Computed values

crystal  space group  case  theory  remark  result  observed
HfZr2Ti3N6 (hafnium zirconium titanium nitride)  C2/m  (100)-oriented surface, film thickness 14.0 Å  DFT-r2SCAN  -  average nearest-neighbor distance ⟨dNN⟩ 2.121 angstrom; z_max − z_min of the slab's atomic positions 12.45 angstrom; minimum interatomic distance 1.979 angstrom  -
TiSiC2  R3m  Al_Si defect, -1% biaxial strain in the (0001) plane (indexed on the ordered cell), 1 in 16  PET-OMat-S (machine-learned potential)  -  substitution energy E_sub 0.96 eV  -
SiGeO4  C222_1  (110)-oriented surface, film thickness 5.0 Å  DFT-PBE  doubtful: it includes the strain energy of another functional's geometry  surface energy per unit area 0.60 J m-2  -
brizziite (sodium antimonate)  -  (10-11)-oriented surface, film thickness 4.5 Å  PBE+D3(BJ)  doubtful: it includes the strain energy of another functional's geometry  surface energy per unit area 1.00 J m-2  -
In2SeS2  Cc  Cl_Se defect, 25% Cl-doped  DFT-PBEsol  -  unit cell dimension a 12.26 angstrom; unit cell dimension b 6.981 angstrom; c-axis length 7.521 angstrom; ⟨dNN⟩ (dopant site, 3-fold coordination) 2.853 angstrom; volume change per atom 1.707 %  -
Ta2V2CN3  Fmm2  -  DFT-r2SCAN  -  formation energy -1.02 eV per atom  -
SbTe2  P-3m1  Sb_Te⁰ defect, supercell of 27 atoms, under tellurium-rich conditions  MACE-MPA-0 (machine-learned potential)  doubtful: it relaxed to a cell whose proportions differ from the given one's by over 8%  energy of formation 0.64 eV  -
lead selenide  Cmcm  freestanding sheet, layer count 4  DFT-PBE  -  EA 3.37 eV  PbSe (Fm-3m): electron affinity 4.2 eV